| Crystal | Space group | System | Theory | Remark | Result |
|---|---|---|---|---|---|
| Mo(acac)3 adsorbed on Mo(110) precovered with 3.4 C2H5 per nm² | - | 1.75 nm² cell, acac: acetylacetonate | rev-vdW-DF2 | - | shortest bond from adsorbate Mo to surface Mo 2.59 angstrom; nearest-neighbour C_ads–Mo_surf distance 2.24 angstrom; nearest-neighbour H_ads–Mo_surf distance 2.02 angstrom; nearest-neighbour O_ads–Mo_surf distance 2.10 angstrom; longest intra-adsorbate C-C bond length 1.52 angstrom; longest Mo–O bond in the adsorbed species 2.14 angstrom |
| gaseous MoF | - | name: molybdenum monofluoride | binary-encounter-Bethe (BEB) theory on G0W0 levels//ωB97X-D3(BJ) | not checked against measurements | Maxwellian electron-impact ionization rate coefficient at T_e = 2 eV 6.1e-16 m³/s; Maxwellian electron-impact ionization rate coefficient at T_e = 3 eV 3.5e-15 m³/s; Maxwellian electron-impact ionization rate coefficient at T_e = 5 eV 1.6e-14 m³/s; Maxwellian electron-impact ionization rate coefficient at T_e = 10 eV 6.6e-14 m³/s |
| wz-GaN:Mg,Ge with 16.7% Mg and 16.7% Ge as percentages of all cation sites | - | stress-free, one Ga32Mg8Ge8N48 SQS, homogeneous ferroelectric reversal along the path through the layered-hexagonal nonpolar reference | HSE06 on r²SCAN+rVV10 geometries | - | calculated VBM–CBM gap (at the transition state) 2.3 eV |
| hexagonal InN | - | La(In) defect, electrically neutral | HSE06 (partly with r²SCAN force constants) + T-matrix | not checked against measurements | lowest phonon scattering resonance frequency (sharp or broad) from phase-shift analysis 2.3 THz |
| amorphous multicomponent oxide with In, Ga and Zn cations in a mole ratio of 1:3:2 | - | In atom (bonded to 5 O and 1 H; to 5 O without the defect; 1.89 Å from the defect) at interstitial H (charge -1; as H on metal; nearest metals In at 1.9 Å, Ga at 1.9 Å, Zn at 2.0 Å, Ga at 3.1 Å and Ga at 3.3 Å) | HSE06 on r²SCAN geometries | such values missed their lab check, which had only other elements; a learned potential made the glass; usually not the lowest form at this charge | ¹¹⁵In nuclear quadrupole coupling constant (C_Q) 163 MHz |
| TS1 in water for HF, accompanied by H3PO4, cleaving the Si-N bond of Si(NHSiH3)2(NH2)-NH2 (cluster model for silicon nitride) | - | 3 further explicit waters, etchant at 1 mol/L, its parts already together, associative path; at this point: Si-F forms | ωB97M-V/SMD//B3LYP-D4 | - | WBI(Si–N_leaving) 0.61; IAO charge on the central Si atom 1.80 e; leaving N atom charge (IAO) -0.80 e; Si-F Wiberg bond order (forming bond) 0.07 |
| a-In-Zn-O (cation ratio In:Zn = 1:2) | - | O atom (bonded to 2 In and 2 Zn; 3.89 Å from the defect) at interstitial H (charge -1; as a hydroxyl; nearest metals Zn at 2.4 Å, Zn at 2.5 Å, Zn at 2.5 Å, Zn at 2.5 Å and In at 3.1 Å) | HSE06 on r²SCAN geometries | such values missed their lab check; a learned potential made the glass; it may ionize in a larger cell; metals trap two of the electrons, and in HSE06 such forms are almost never as stable as charge +1; includes a lasting rearrangement of the glass | nuclear quadrupole coupling constant C_Q of ¹⁷O 4.06 MHz |
| bixbyite In2O3 | Ia-3 | N on O's site next to Ti on In's site, charge +1, spin 1/2, on the In site with 6 O at a mean 2.19 Å, about C1 symmetry, nucleus: O with 3 In at 2.12 to 2.25 Å and 1 Ti at 2.14 Å, 2.58 Å from the atom with the most spin | DD-PBE0 on HSE06 geometries | this charge is never the stable one | ¹⁷O hyperfine coupling (A_xx + A_yy + A_zz)/3 -32.0 MHz; anisotropic part b of the ¹⁷O hyperfine interaction (A∥ = a_iso + 2b) -16.0 MHz; nuclear quadrupole coupling constant of ¹⁷O -2.07 MHz; ∫(ρ↑ − ρ↓) dV over the atom's Voronoi cell 0.094 electrons |
| F-doped rutile GeO2 (P42/mnm) with 1.04% of the O sites substituted (7.5×10²⁰ cm⁻³) | - | neutral dopants in a periodic supercell, undoped r2SCAN lattice parameters, without SOC | r2SCAN | not checked against measurements | ε_F − ε_c for rigid undoped-host bands at matched electron concentration 0.896 eV; DOS at the Fermi level in the rigid-band approximation (undoped host, same electron density) 1.5e+21 per eV per cm³ |
| polar orthorhombic (Pca21) Hf0.5Zr0.5O2 with Sn on 6.25% of the cation sites | - | (001) film at +2% biaxial strain, one quasi-random Hf15Zr15Sn2O64 cell, uniform polarization reversal through the tetragonal structure | r²SCAN+rVV10 | the tetragonal structure is no minimum here, so the path may pass by others | mean displacement of the anion sublattice relative to the cation sublattice 0.494 angstrom; effective charge per anion over the polarisation reversal path -1.86 e |
| 3C-SiC | F-43m | B on Si's site next to P on Si's site, 3C polytype, charge 0, Cs symmetry, local vibrational mode: the 4th highest of 4, mainly a stretch of C-B, in a phonon gap | r2SCAN | its lab check passed, but had no case like this | harmonic vibrational frequency shift on substituting ¹⁰B for the defect's ¹¹B 6.0 cm^-1; change in harmonic vibrational frequency when carbon-13 replaces one carbon-12 atom 1.77 Å from the defect's boron -13.3 cm^-1 |
| initially bare wurtzite ZnO(10-10), after adsorbing 6.0 H per nm² | - | removal of one surface atom as H2O(g), 1.34 nm² cell | rev-vdW-DF2//r²SCAN+rVV10 | not checked against measurements; an upper bound | E_removal (easiest site found, any ligands from the surface) 1.32 eV |
| polar orthorhombic (Pca21) Hf0.5Zr0.5O2 with Mg on 6.25% of the cation sites and compensating vacancies on 3.12% of the O sites | - | (111) film at -2% biaxial strain, one quasi-random Hf15Zr15Mg2O62 cell, single domain, axis 1 the long one and 3 along the polarization as counted from fluorite | r²SCAN+rVV10 | not checked against measurements | elastic stiffness constant C11 390 GPa; elastic stiffness constant C22 405 GPa; elastic stiffness constant C33 407 GPa; elastic stiffness constant C23 143 GPa; elastic stiffness constant C13 129 GPa; elastic stiffness constant C12 165 GPa |
| F-covered AlN(0001) (3 F per 4 topmost Al) | - | O atom (bonded to C) of intact adsorbed CO, adsorbed at a surface density of 1.00 × 10¹⁴ per cm² | PBEsol ΔSCF on r²SCAN+rVV10 geometries | not checked against measurements; the slab has an unscreened polarization field; a bond of the surface opens; less sure, as electrons probably drifted into a level that the hole pulls down | O 1s XPS chemical shift referenced to the O atom bonded to C in the free CO molecule -1.25 eV |
| InAs | F-43m, no. 216 | [221] tensile deformation with full transverse and shear relaxation | r2SCAN | - | tensile Cauchy stress σ at a strain of 15% 9.21 GPa; tensile Cauchy stress σ at a strain of 17.5% 9.82 GPa; tensile Cauchy stress σ at a strain of 20% 10.1 GPa; tensile Cauchy stress σ at a strain of 22.5% 10.0 GPa; tensile Cauchy stress σ at a strain of 25% 8.63 GPa |
| pristine (111) facet of Ni | - | ordered monolayer of the thiol C11H24OS (R-SH → RS* + ½ H2, R = 11-hydroxyundecyl), grafting density 4.81 molecules/nm², 1 per simulation cell | BEEF-vdW on rev-vdW-DF2 geometries | this kind of calculation missed its lab check; such changes were mostly too negative | change in work function after coating (Δφ) -2.44 eV |
| Ir | Fm-3m, no. 225 | freestanding (100) thin film (t = 5.01 nm), 26-atomic-layer film with current flowing along [001] at 300 K | PBEsol + non-self-consistent spin-orbit coupling on rescaled r²SCAN geometries | not checked against measurements | ballistic-limit G/W 104 G₀/nm; specific ballistic conductance G_b/A 1.61 ×10¹⁵ S/m²; ratio of ballistic conductance per cross-sectional area to that of the bulk 0.828; (σ/τ)/(σ/τ)_bulk at equal constant τ 0.685 |
| glassy As2Se3 | - | reaction As-Se + H2 → As-H + H-Se of one molecule with one As-Se bond, one bond chosen as representative, 2.42 Å long, coordination 3 Se at the attacked As and 2 As at the leaving Se, angle at that Se 91° | PBE0-D3(BJ) on r²SCAN+rVV10 geometries | not checked against measurements; a learned potential made the glass | E(pre-reaction complex) − E(empty glass) − E(free molecule) -0.02 eV |
| amorphous multicomponent oxide with In, Ga and Zn cations in a mole ratio of 1:1:2 | - | O atom (neighbours Ga at 1.84 Å (which has 4 O), Ga at 1.88 Å (4 O), Zn at 1.95 Å (4 O)), pristine structure from quench run 7 | r2SCAN | not checked against measurements; a learned potential made the glass | initial-state O 1s binding energy relative to the average for oxygen in the defect-free film 0.23 eV |
| β-Ga2O3 | C2/m | Fe on Ga's site next to Li on Ga's site, charge +1, spin 3, on the Ga site with 4 O at a mean 1.84 Å and the Ga site with 6 O at a mean 2.00 Å, about C1 symmetry, nucleus: O with 2 Ga at 1.90 to 2.02 Å and 1 Li at 1.95 Å, 4.61 Å from the atom with the most spin | r²SCAN on HSE06 geometries | in a test radical the isotropic part was over 25% off the all-electron value | ¹⁷O hyperfine coupling (A_xx + A_yy + A_zz)/3 -17.0 MHz; anisotropic part b of the ¹⁷O hyperfine interaction (A∥ = a_iso + 2b) -19.4 MHz |
| amorphous In-Ga-Zn oxide (In:Ga:Zn = 5:1:3) | - | O atom (of a hydroxyl; neighbours Ga at 1.91 Å (which has 5 O), Zn at 2.00 Å (4 O), Zn at 2.10 Å (5 O); H at 1.102 Å; 1.1 Å from the defect) at interstitial H (charge -1; as a hydroxyl; nearest metals Ga at 2.3 Å, Zn at 2.4 Å, In at 2.7 Å, Zn at 2.8 Å and In at 2.9 Å) | r²SCAN ΔSCF | a learned potential made the glass; it may ionize in a larger cell; metals trap two of the electrons, and in HSE06 such forms are almost never as stable as charge +1; includes a lasting rearrangement of the glass; without the cell's charged background, about 0.2 eV higher per unit of positive charge | core-electron binding energy shift ΔCEBE of O 1s from the O mean in the defect-free film 0.72 eV |
| Ru GB diffusion in fcc Rh (along the Σ3(112)[1-10] STGB) | - | - | r2SCAN | this method missed its lab check; not relaxed in its magnetic state | segregation energy relative to the most stable site in bulk Rh (negative = favourable) -0.02 eV |
| bilayer of GaSe-type GaInS2 (S-In-Ga-S from the bottom) on GaSe in AbbA AccA stacking | - | site order bottom to top, uppercase = anion, coherently strained layers | optB86b-vdW | not checked against measurements | out-of-plane potential difference (top minus bottom, in vacuum) 258.2 mV |
| Ag/Al(111) (single adatom, 1.5% biaxial compression) | - | - | r²SCAN+rVV10 | not checked against measurements | lowest-barrier direction's hop activation energy 0.070 eV |
| Si2CN4 | Aea2, no. 41 | Li(C) defect | r2SCAN | a lower state may be missing | number of singly occupied orbitals in the -2 charge state 1 |
| a-In-Zn-O (cation ratio In:Zn = 2:1) | - | O atom (bonded to 1 In and 3 Zn; to 1 In and 2 Zn without the defect; 3.22 Å from the defect) at interstitial H (charge -1; as H on metal; nearest metals Zn at 1.6 Å, Zn at 1.8 Å, Zn at 2.9 Å, In at 2.9 Å and In at 3.1 Å) | HSE06 on r²SCAN geometries | such values missed their lab check; a learned potential made the glass; usually not the lowest form at this charge | nuclear quadrupole coupling constant C_Q of ¹⁷O 2.39 MHz |
| a-In-Ga-O (cation ratio In:Ga = 1:2) | - | O atom (bonded to 1 In and 3 Ga; 2.72 Å from the defect) at an O vacancy holding two H (charge 0; as two H on metals; the missing O was bonded to 2 In and 1 Ga; nearest metals Ga at 1.9 Å, Ga at 2.7 Å, In at 2.9 Å, Ga at 3.2 Å and In at 3.3 Å) | r2SCAN | such values missed their lab check; a learned potential made the glass | nuclear quadrupole coupling constant C_Q of ¹⁷O 2.84 MHz; electric-field-gradient (EFG) asymmetry η 0.56 |
| first intermediate (IM1) of the aqueous SiF3-OSi(OH)3 + H3PO4 reaction (Si–O cleavage, SiO2 cluster model) | - | 4 further explicit waters, etchant at 1 mol/L, associative path; at this point: adduct | ωB97M-V/SMD//B3LYP-D4 | - | WBI(Si–O_leaving) 0.67; IAO charge on the central Si atom 2.03 e; leaving O atom charge (IAO) -1.02 e |
| InP (111)A (clean, 2x2 reconstruction) | - | reaction Zn(CH3)2(g) → ZnCH3* + CH3* (dissociative adsorption; ZnCH3 goes to the P atom and CH3 to the In atom) at two bonded surface atoms (bare In and bare P), surface supercell of 1.80 nm² | RPBE//r²SCAN+rVV10 | not checked against measurements | adsorption energy before reaction (negative if bound) 0.24 eV; reaction energy with the separated reactants as the zero of energy, to the product -0.88 eV |
| IrO2 | P4_2/mnm, no. 136 | decohesion between adjacent (110) planes, rutile-type | r2SCAN | this method missed its lab check; may be of another magnetic state; leaves out plastic flow and lattice trapping | Griffith fracture toughness K_Ic (min. over crack front orientations) 0.91 MPa m^0.5; Griffith K_Ic for the toughest crack-front direction 1.21 MPa m^0.5 |
| rock salt Al0.75Sc0.25N with P on 2.08% of the anion sites | - | zero pressure, one Al36Sc12PN47 SQS | HSE06 on r²SCAN+rVV10 geometries | this method missed its lab check | calculated VBM–CBM gap (counting any defect levels) 2.7 eV |
| the reaction SiH3Cl* → SiH3* + Cl* on Ni/Si-terminated NiSi(111) precovered with 0.6 iPr-dad per nm² | - | 1.54 nm² cell, iPr-dad: 1,4-diisopropyl-1,4-diazabutadiene | harmonic transition-state theory on rev-vdW-DF2 | this method missed its lab check on clean surfaces' barriers; an adsorbed state may be short-lived; the saddle is mainly another motion than the bond's breaking; further bonds break past the saddle | log10 of the forward rate constant in s⁻¹ at 200 °C 10.0; log10 of the forward rate constant in s⁻¹ at 300 °C 10.3; log10 of the forward rate constant in s⁻¹ at 400 °C 10.4 |